Calculated properties

GdCu16Cd8Sn7Te23S8I [P1] by r²SCAN+rVV10 → shear modulus 19 GPa, Young's modulus (Y) 52 GPa
hexagonal Ga2Ca3As2S2 [No. 194] by r²SCAN → shear modulus 45 GPa, Young's modulus (Y) 108 GPa
orthorhombic Bi2BaSe4 [No. 74] by r²SCAN → shear modulus 21 GPa, Young's modulus (Y) 52 GPa
trigonal Au3Pd8IrSb12 [No. 162] by r²SCAN → shear modulus 28 GPa, Young's modulus (Y) 76 GPa
tetragonal Mg2Rb3Cl7 [No. 139] by r²SCAN → shear modulus 14 GPa, Young's modulus (Y) 35 GPa
trigonal TiAg2S3 [No. 157] by r²SCAN+rVV10 → shear modulus 19 GPa, Young's modulus (Y) 53 GPa
SiSe2 [P21/c] by r²SCAN+D4 → shear modulus 9 GPa, Young's modulus (Y) 22 GPa
nitratine (NaNO3) [R-3c] by r²SCAN+rVV10 → shear modulus 17 GPa, Young's modulus (Y) 44 GPa; vs observed: shear modulus = 12 GPa (nitratine, single crystal, 298 K, isotropic average)